| formula | space group | system | functional | calculated band-gap energy [eV] | experiment |
|---|---|---|---|---|---|
| TlGeI₃ | R3̄ | keeping the TlSnI₃ lattice | HISS | 3.64 | - |
| α-rhombohedral B | - | - | HSE12s | 1.97 | B (β-rhombohedral, R-3m): band gap 1.56 eV (from band scheme based on experiment) |